Simulation summary

SnGaAu (F-43m) | LDA | electronic DOS in a window of about ±0.2 eV centered on the Fermi energy 0.325 states/eV per atom | average Fermi velocity 10.74 10⁵ m/s
GaZn2Ti3 (P4/mmm) | vdW-DF3-opt2 | electronic DOS in a window of about ±0.2 eV centered on the Fermi energy 0.960 states/eV per atom
Mo4VRu (P4/mmm) | SCAN | electronic DOS in a window of about ±0.2 eV centered on the Fermi energy 0.841 states/eV per atom
TiHf2Te6 (P-3m1), +2% biaxial strain parallel to (0001) | vdW-DF2 | electronic DOS in a window of about ±0.2 eV centered on the Fermi energy 0.364 states/eV per atom
Al2ZnW (I-4m2), -1% biaxial strain parallel to (001) | r2SCAN+rVV10 | electronic DOS in a window of about ±0.2 eV centered on the Fermi energy 0.123 states/eV per atom | energy relative to the unstrained structure 3.564 meV per atom | half-trace of the in-plane stress tensor (compression negative) -4.045 GPa
Zn3AuAg2 (R-3m) | LAK | electronic DOS in a window of about ±0.2 eV centered on the Fermi energy 0.279 states/eV per atom
ordered Ba2Sb0.5As0.5 (P4/mmm), constrained to the Sr4SbAs lattice | HSE12 | electronic DOS in a window of about ±0.2 eV centered on the Fermi energy 0.339 states/eV per atom
ZnPd2Sc2 (Immm), constrained to the Sc2Ni2Zn lattice | optB88-vdW | electronic DOS in a window of about ±0.2 eV centered on the Fermi energy 0.669 states/eV per atom
Nb3W5 (P-4m2) | WC (remark: doubtful) | electronic DOS in a window of about ±0.2 eV centered on the Fermi energy 0.823 states/eV per atom
W3S2Se4 (P3m1) | LDA (remark: doubtful) | electronic DOS in a window of about ±0.2 eV centered on the Fermi energy 0.380 states/eV per atom
Mg4ZnAl (I422) | WC | electronic DOS in a window of about ±0.2 eV centered on the Fermi energy 0.400 states/eV per atom
InTa3 (P4/mmm) | LDA | electronic DOS in a window of about ±0.2 eV centered on the Fermi energy 0.573 states/eV per atom | average Fermi velocity 3.549 10⁵ m/s
V2TaC2 (R-3m), constrained to the HfV2C2 lattice | HSE06 | electronic DOS in a window of about ±0.2 eV centered on the Fermi energy 0.401 states/eV per atom
Pb2GaAlZn4Ba2 (Amm2) | BEEF-vdW (remark: doubtful) | electronic DOS in a window of about ±0.2 eV centered on the Fermi energy 0.408 states/eV per atom
ordered Nb2.5Ta0.5Sn (P-4m2) | HSE06 | electronic DOS in a window of about ±0.2 eV centered on the Fermi energy 0.860 states/eV per atom
GaNb2Ti (P42/mmc) | PBEsol | electronic DOS in a window of about ±0.2 eV centered on the Fermi energy 1.335 states/eV per atom
CuS2 (Pnnm) | WC | electronic DOS in a window of about ±0.2 eV centered on the Fermi energy 0.430 states/eV per atom
Ga4PNSb2 (Amm2) | r2SCAN+SOC | electronic DOS in a window of about ±0.2 eV centered on the Fermi energy 0.266 states/eV per atom
Al2CuCo (Fm-3m), constrained to the IrCuAl2 lattice | r2SCAN | electronic DOS in a window of about ±0.2 eV centered on the Fermi energy 0.565 states/eV per atom | average Fermi velocity 4.282 10⁵ m/s | spin polarization near the Fermi level -59.67 % | maximum site-projected spin moment 0.994 μ_B | ħω_p (directional average) 5.988 eV | direction-averaged ρλ 9.986 10⁻¹⁶ Ω m²
RhWTi2 (P4/mmm) | BLYP | electronic DOS in a window of about ±0.2 eV centered on the Fermi energy 0.733 states/eV per atom | average Fermi velocity 3.457 10⁵ m/s
Al2ZnY3 (P4/mmm) | optPBE-vdW | electronic DOS in a window of about ±0.2 eV centered on the Fermi energy 0.543 states/eV per atom
PtNb7 (P4/mmm) | SG4 (remark: doubtful: the average over energy may be far from the value at the Fermi level itself, and can even change the other way) | electronic DOS in a window of about ±0.2 eV centered on the Fermi energy 0.737 states/eV per atom
Si5C (Imm2), P = 1.5 GPa | LDA | electronic DOS in a window of about ±0.2 eV centered on the Fermi energy 0.084 states/eV per atom
SnCuPd2 (I4/mmm), -4.5% biaxial strain parallel to (010), zero out-of-plane strain | HSE06 | electronic DOS in a window of about ±0.2 eV centered on the Fermi energy 0.272 states/eV per atom | average Fermi velocity 10.79 10⁵ m/s | half-trace of the in-plane stress tensor (compression negative) -19.29 GPa